Simulation summary

When neutral interstitial carbon (C_{i}) in D023 zirconium trialuminide in I4/mmm (40-atom supercell, Al-rich conditions) is calculated with r²SCAN+D3(BJ)-ATM, the energy of formation is 1.43 eV.
We ran DFT (PBE) on a neutral tantalum-on-molybdenum antisite (Ta_{Mo}) in TaMoN2 in P63/mmc (32-site supercell, all Δμ = 0 relative to the elemental phases) and found that its energy of formation is -1.22 eV.
When neutral interstitial oxygen (O_{i}) in TiHfCN in R3m (28-site supercell, all Δμ = 0 relative to the elemental phases) is calculated with MACE-MPA-0 (machine-learned potential), the energy of formation is 0.41 eV.
When a neutral copper-on-aluminum antisite (Cu_{Al}) in Cu2AlSn in P-6m2 (32-site supercell, all Δμ = 0 relative to the elemental phases) is calculated with PET-OMAD-S (machine-learned potential), the energy of formation is 1.14 eV.
When a neutral silicon monovacancy (V_{Si}) (next to 1 C) in CSi3 in Fmm2 (32-atom supercell, C-rich conditions) is calculated with PET-MAD-S 1.6 (machine-learned potential), the energy of formation is 0.73 eV.
We ran DFT (LDA) on a neutral hafnium monovacancy (V_{Hf}) (site 2 of 2) in ordered Hf0.75Zr0.25O2 in I-42m (24-site supercell, all Δμ = 0 relative to the elemental phases) (remark: doubtful: it includes the strain energy of another functional's geometry) and found that its energy of formation is 17.46 eV.
We ran PET-MAD-S 1.6 (machine-learned potential) on a neutral platinum monovacancy (V_{Pt}) in orthorhombic platinum silicide (32-atom supercell, Pt-rich conditions) and found that its energy of formation is 2.00 eV.
We ran PET-OMat-S (machine-learned potential) on a neutral In vacancy (site 1 of 4) in In4Ga3AlN8 in Cm (32-atom cell, from the pure elements) and found that its energy of formation is 5.80 eV.
We ran DFT (PBE) on a neutral nitrogen monovacancy (V_{N}) (next to 3 Si) in Hf3Si3N8 in R3 (28-site supercell, all Δμ = 0 relative to the elemental phases) (remark: doubtful) and found that its energy of formation is 4.47 eV.
When a neutral gallium monovacancy (V_{Ga}) in Ru3Ga in P63/mmc (24-atom supercell, Ga-rich conditions) is calculated with PET-MAD-S 1.6 (machine-learned potential), the energy of formation is 2.69 eV.
When a neutral manganese monovacancy (V_{Mn}) in Na2MnCoAs2 in P-4m2 (24-site supercell, all Δμ = 0 relative to the elemental phases) is calculated with optB88-vdW (remark: doubtful: it includes the strain energy of another functional's geometry), the energy of formation is 0.47 eV.
When neutral interstitial oxygen (O_{i}) in alpha-beryllium oxide (36-atom supercell, Be-rich conditions) is calculated with DFT (r2SCAN) (remark: doubtful: it includes the strain energy of another functional's geometry), the energy of formation is 9.99 eV.